Computed values

* HfB2 [P6/mmm], interstitial O, most stable site, O next to 1 B: r2SCAN shortest oxygen-boron distance 1.43 angstrom, d(O–nearest ideal B site) 1.28 angstrom